Calculated properties

Calculations on the reaction O-H* + Ru(EtCp)2 → O-Ru(EtCp)* + EtCpH (Ru(EtCp)2 = bis(ethylcyclopentadienyl)ruthenium) at a full inhibitor layer of acetic acid (bound by AcOH + OH* → C2H3O2* + H2O; 0.7 per nm²) on methylated amorphous SiO2 with 2.8 × 10¹⁴ Si-CH3/cm² and 1.4 × 10¹⁴ OH/cm² (SiOCH model) (1.45 nm² cell) with r²SCAN+rVV10 (remark: one patch of a glass that a learned potential made; the slab may have a lower form) yield a TS bond length of the reacting H–C pair of 1.36 angstrom, a TS bond length of the reacting Ru–O pair of 2.15 angstrom, a TS bond length of the reacting O–H pair of 1.24 angstrom, a shortest reacting Ru–C distance at the TS (of 5) of 2.17 angstrom and a longest of 5 reacting Ru–C distances in the TS geometry of 3.07 angstrom.
Calculations on the etch step *Ga + *AsH + HF(g) + HF(g) → *Ga-F + *AsH-H + HF(g) (HF splitting its H-F bond over Ga and AsH, with a second HF as the proton's relay) on GaAs(110), with one OH on each top Ga and one H on each top As (1.35 nm² cell) with HSE06-D3(BJ)//r²SCAN+rVV10 (remark: not checked against measurements; a better way to the gas may need less; the surface is metastable, as it has a lower form) yield an overall barrier including desorption (largest rise from any state to a later one) of 2.85 eV.
Calculations on the gas-phase reaction Ti(CH2SiMe3)Cl3 → TiCl3 + CH2SiMe3 with ωB97M-V//PBE0-D3(BJ) in PySCF (remark: unsure, as CCSD(T) disagrees) yield an enthalpy of bond dissociation at 298 K of 217.3 kJ mol⁻¹.
Calculations on the reaction MoF6 → MoF5* + F* (dissociative adsorption) on bare Ir(111) (1.02 nm² cell) with r²SCAN+rVV10 (remark: this method missed its lab check on barriers; a lower path may exist; other bonds change too) yield an E_a (relative to the adsorbed state) of 0.44 eV, an E_TS − E(separated reactants) of -0.70 eV, an activation energy of the reverse reaction of 0.07 eV and an overall kinetic barrier (largest cumulative energy climb between any state and a later one) of 0.44 eV.
With r²SCAN+rVV10, we obtain for SiH3(NEt2) adsorbed on fluorinated monoclinic HfO2(-111), with 18.3 F per nm² (coverage 0.76 per nm², intact) (remark: the surface is metastable, as it has a lower form; a bond of the surface opens) an energy cost of deforming the surface to its adsorbed geometry of 0.32 eV, an E_def(adsorbate) of 0.11 eV, an interaction energy between the distorted adsorbate and distorted surface of -1.29 eV and an E_c^nl contribution to E_ads of -0.42 eV.
With ωB97M-V//ωB97X-D3(BJ), we obtain for the gas-phase dissociation SiH(NH2)3⁺ → Si(NH2)3 + H⁺ (remark: not checked against measurements) a reaction energy for dissociation at 0 K of 8.79 eV.
With LC-ωPBE-D3(BJ)/SMD//B3LYP-D4, we obtain for the aqueous cleavage of the Nb-N bond of NbO(OH)2-NHNbO(OH)2 (a cluster model of the oxidised surface of a nitride of Nb) by H3PO4 (3 further explicit waters, etchant at 1 mol/L, a path on which the metal first binds the new group) (remark: this method missed its lab check; the change with temperature is unreliable; another path, with a much lower barrier, may be taken instead; the metal has fewer neighbors than in many solids, so may react far more easily than its film; the metal may hold too few waters; ωB97M-V's barriers on metals are below measured ones; forms with a further bridge, which can be much lower, were left out) a log10 of the reaction rate per bond in 1/s from the Eyring equation at 80 °C with 1 M etchant of 9.6 and a log10 of the reaction rate per bond in 1/s from the Eyring equation at 160 °C with 1 M etchant of 10.3.
With RPBE//rev-vdW-DF2, we obtain for the surface reaction SiH2Cl2(ads) → SiH2Cl(ads) + Cl(ads) on CoSi(100) (Co/Si termination, Co precoverage 20.5 nm⁻²) (1.17 nm² cell) (remark: it may split as it lands; the saddle is mainly another motion than the bond's breaking; further bonds break past the saddle; the reactant is unbound in this method, so this means little) an intrinsic activation energy of the surface step, from the adsorbed reactant of 0.06 eV.
Calculations on the Mo-Mo contact between bcc (110) faces with interfacial O at 10.7 at/nm² (listed from the bottom up, close-packed rows parallel) with RPBE (remark: the same calculation in r2SCAN missed its lab check; an idealized interface) yield a work of separation for the easiest cleavage plane of 1.11 J/m².
Calculations on the reaction H2(g) + F* → H* + HF(g) (exchange with a surface group; the two bonds swap partners) at a surface Ge atom on fluorine-covered germanium (111) surface (1.25 nm² cell) with transition-state theory on HSE06-D3(BJ)//r²SCAN+rVV10 (remark: not checked against measurements) yield a log10 of the reaction rate per free site in s⁻¹ from the gas at 1 Torr and 300 °C of -10.0, a log10 of the reaction rate per free site in s⁻¹ from the gas at 1 Torr and 400 °C of -7.9 and a log10 of the reaction rate per free site in s⁻¹ from the gas at 1 Torr and 500 °C of -6.3.
With r²SCAN-D4//PBE0-D3(BJ), we obtain for the gas-phase reaction AsMe2(iPr) → AsMe2 + iPr an enthalpy of bond dissociation at 298 K of 223.8 kJ mol⁻¹.
Calculations on hydrogen interstitial near the heterointerface of an amorphous Al2O3 film on amorphous InGa3Zn2O8 (1.3 Å into the amorphous InGa3Zn2O8 from interface 2, bonded to 1 O at charge +1, bonded to 1 Ga + 1 In at charge -1) with HSE06 (remark: one site in one model; one charge is only metastable; this method missed its lab check; includes rebonding) yield a mass-weighted displacement ΔQ between charge states +1 and 0 of 8.2 amu^½ Å.